| Compound | Symmetry | Case | Method | Remark | Result |
|---|---|---|---|---|---|
| diffusion of the pair of substitutional S and a vacancy on Si sites along the coincidence interface of Si-terminated NiSi2(111) with O-terminated α-quartz SiO2(0001) | - | 7:4 coincidence cell, rotation angle 19.1°, SiO2 strained by 2.4% and 2.4% | RPBE | the same calculation in r2SCAN missed its lab check; an idealized interface; metastable, as the host can rebuild around the defect | energy of the defect at the boundary minus that of the same defect in bulk NiSi2 -1.26 eV |
| HfO2 | Pca21 | In on Hf's site, charge 0, spin 1/2, about C1 symmetry, nucleus: O with 1 In at 2.07 Å and 2 Hf at 2.08 to 2.14 Å, 2.91 Å from the atom with the most spin | HSE06 hybrid DFT | a lower, rearranged state exists; the electron may be partly the host's own | isotropic hyperfine interaction with the oxygen-17 nucleus -4.23 MHz; A_dip(¹⁷O) (A∥ = A_iso + 2A_dip) -5.01 MHz; eQV_zz/h at the ¹⁷O nucleus -3.32 MHz; asymmetry parameter of the electric-field-gradient (EFG) tensor 0.89; net spin within the atom's Voronoi cell 0.027 electrons; PAW-sphere s spin population of the atom 0.001 electrons |
| Co(CO)3(NO)* → Co(CO)2(NO)* + CO* on Al/Co-terminated CoAl(110) with 17.6 Co/nm² preadsorbed | - | in-plane cell area 0.91 nm² | harmonic transition-state theory on r2SCAN+rVV10//rev-vdW-DF2 | the same calculation in rev-vdW-DF2 missed its lab check on clean surfaces' barriers; the energy of spin polarization is rev-vdW-DF2's; only an estimate, as no saddle converged; the slab's lower magnetic state isn't used; may be too fast, as any rise to the separated fragments isn't counted; further bonds break past the saddle | log₁₀ of the surface reaction probability per collision from the gas phase at 300 °C 0.0 |
| gaseous 4-FC6H4NH2 | - | name: 4-fluoroaniline | G0W0@ωB97X-D3(BJ)//ωB97X-D3(BJ) | - | vertical ionization energy from occupied level 1 (counted from the HOMO, degenerate levels as one) 8.0 eV; vertical ionization energy from occupied level 2 (counted from the HOMO, degenerate levels as one) 9.5 eV; vertical ionization energy from occupied level 3 (counted from the HOMO, degenerate levels as one) 11.2 eV; vertical ionization energy from occupied level 4 (counted from the HOMO, degenerate levels as one) 12.4 eV; vertical ionization energy from occupied level 5 (counted from the HOMO, degenerate levels as one) 13.3 eV; vertical ionization energy from occupied level 6 (counted from the HOMO, degenerate levels as one) 13.9 eV |
| layered hexagonal (held flat) ZnS with Mg on 50% of the cation sites | - | stress-free, one quasi-random Zn24Mg24S48 cell | r2SCAN+rVV10 | - | effective number of nearest neighbors of Zn 3.8; mean bond length around Zn 2.361 Å; effective number of nearest neighbors of Mg 4.6; mean bond length around Mg 2.499 Å; effective number of nearest neighbors of S 4.1; mean bond length around S 2.429 Å |
| O_i near the m-HfO2(001)/a-SiO2 interface | - | 2.1 Å into the monoclinic HfO2 from interface 1, bonded to 1 O at charge +2, bonded to 1 Hf + 2 Si at charge -2 | HSE06 hybrid DFT | one site in one model; includes a wider rearrangement of the stack; the defect moves or rebonds away from this site; not converged with the cell's size; its depth differs with its charge; this method missed its lab check | effective correlation energy U_eff at charge state +1 -1.33 eV; effective correlation energy U_eff at charge state 0 1.56 eV |
| β-Ga2O3 | C2/m | Ag on Ga's site, charge -2, on the Ga site with 6 O at 1.94 to 2.07 Å | r2SCAN meta-GGA | such values missed their lab check, which had only other elements | ΔEB(Ga 2p) relative to the perfect crystal (initial state, mean of 2 atoms 3.0 Å from the defect centre) -0.70 eV; average initial-state Ga 2p core-level shift (CLS, binding-energy scale) from pristine bulk for 2 atoms in the shell 3.1 Å from the defect center, lower in value of the shell's 2 environments -0.91 eV; initial-state ΔEB(Ga 2p) w.r.t. perfect crystal (one atom at r = 3.1 Å from defect center, higher-valued of 2 site types at this r) -0.69 eV; ΔEB(Ga 2p) relative to the perfect crystal (initial state, mean of 2 atoms 3.3 Å from the defect centre) -0.85 eV |
| a-GaZnO (Ga:Zn = 2:1) | - | O atom (bonded to 2 Ga and 1 Zn at 1.82 to 2.03 Å), sample 7, generated by quenching, no defect introduced | LAK on r2SCAN geometries | such values missed their lab check; a learned potential made the glass | ¹⁷O NMR quadrupolar coupling parameter C_Q 4.89 MHz |
| hydroxyl-covered wurtzite-type ZnO(0001) bearing 5.6 bridge-bonded OH groups per square nanometer | - | surface Zn atom (bonded to 4 O; 1.4 Å below the adsorbate-free surface's top heavy atom) beside intact adsorbed ZnEt2, surface coverage 0.92 nm⁻² | r2SCAN+rVV10 | the slab has an unscreened polarization field; at best metastable, as a reacted form is lower; a bond of the surface opens | smallest bonded Zn–O distance 1.94 Å; longest Zn–O bond length 2.10 Å |
| breakup of surface-bound ScBr3 into an adsorbed ScBr2 fragment and one bromine adatom on the scandium/silicon-terminated (010) face of ScSi (c the shortest axis, b the longest) | - | - | harmonic transition-state theory on rev-vdW-DF2 | this method missed its lab check on barriers | log₁₀ of the forward rate constant kf (s⁻¹) at 200 °C 5.4; log₁₀ of the forward rate constant kf (s⁻¹) at 300 °C 6.7; log₁₀ of the forward rate constant kf (s⁻¹) at 400 °C 7.6; lg(k_rev/s⁻¹) at 300 °C, site-normalised, unit coverages 11.0; log₁₀ of the surface reaction probability per collision from the gas phase at 300 °C 0.0 |
| α-germanium | - | Al at a substitutional site next to H at an interstitial site, at the experimental lattice constant, q = 0, point group Cs | r2SCAN meta-GGA | the cell may be too small | bond length r(H–Ge) at the defect centre (64-site cell, one-point Brillouin-zone sampling) 1.599 Å; bond length r(Al–H) at the defect centre (64-site cell, one-point Brillouin-zone sampling) 1.688 Å; total spin moment m_spin 0 μB |
| B on Si's site with added H near the interface of pseudomorphic Si0.75Ge0.25 on Si(001) | - | in the silicon, 7.5 Å away from interface 1 | TASK | one site in one model; shallow levels aren't counted | stable charge state for EF from EV to EC in Si0.75Ge0.25 0.00 e |
| titanium diboride | P6/mmm, no. 191 | interstitial Re diffusion | r2SCAN meta-GGA | - | q_Bader(Re) at the transition state -0.26 e; m_Re at the TS 0 μB; saddle-point relaxation volume 25.3 Å³; closest Re-Ti contact in the saddle-point configuration 2.00 Å; closest Re-B contact in the saddle-point configuration 2.10 Å |
| HF-assisted oxidation by H2O2 in water of the Ge-Si bond in a GeH(SiH3)2-SiH3 cluster representing SiGe | - | +3 explicit H2O, [preassociated etchant] = 1 M, stepwise oxidation | ωB97M-V/SMD//B3LYP-D4 | this method missed its lab check | complexation free energy at 25 °C (reactant complex minus separated reactants) 25.5 kJ mol⁻¹; relative Gibbs energy of the intermediate (bond unbroken, 25 °C, separated reactants = 0) 112.6 kJ mol⁻¹; Gibbs energy of the second transition state relative to the separated reactants (Ge-O forms, Ge-Si breaks, O-O breaks and 2 H transfers, 25 °C) 126.3 kJ/mol; Gibbs free energy of the product complex relative to the separated reactants at 25 °C -393.3 kJ mol⁻¹ |
| bare Rh(111) | - | ordered monolayer of the amine C10H6F17N (R-NH2 → RNH2*, R = 1H,1H,2H,2H-perfluorodecyl), 2.3 molecules per nm², 1 per cell | r2SCAN+rVV10 on rev-vdW-DF2 geometries | not checked against measurements | average reaction energy per adsorbate (uncoated surface and gas as reference, negative = favourable) -2.28 eV; substrate work function before coating 5.24 eV |
| monoclinic ZrO2(010) between TiN(001) electrodes with 5.5 more O per nm² | - | N atom (bonded to 1 Al at 1.90 Å and 4 Ti at 1.97 to 2.37 Å; bonded to the added Al; in the electrode's outer plane) at Al on Ti's site (1.0 Å outside the electrode's outer plane) in a stack | r2SCAN ΔSCF | atoms' shifts narrowly missed their lab check; one small model of the interface; atoms move off their sites | N 1s CEBE (zero at EF, scale calibrated to one measured line) 396.15 eV; N 1s core-level shift relative to the mean binding energy inside the defect-free electrode -1.03 eV |